Computed values

Crystal, Symmetry, Case, Method, IP [eV]
Sb2SeSTe, P2/m, "sheet, 1 layer", PBE+D3(BJ), 5.63
InAlN2(11-20) surface, No. 156, thickness t = 5.0 Å, PBEsol+D3, 5.06